{"formula": "trigonal GaAg2", "sg": "P-3m1", "case": "no spin", "xc": "r²SCAN+rVV10", "E_form [eV atom⁻¹]": 0.0}
{"formula": "orthorhombic Y5AsP3", "sg": "Cmcm", "xc": "hybrid DFT (HSE06)", "net spin moment [μ_B/atom]": 0.0}
{"formula": "Ba2NiTe3O12", "sg": "R-3m", "case": "(0001) surface", "xc": "r²SCAN+U", "ionisation energy [eV]": 4.7}
{"formula": "2H-CrS2", "sg": "P63/mmc", "xc": "DFT (r2SCAN)", "maximum magnetic moment on an individual atom [μ_B]": 1.62, "μ_0M_s [T]": 0.00, "E(lowest non-FM order) − E(FM) [meV per magnetic atom]": -122}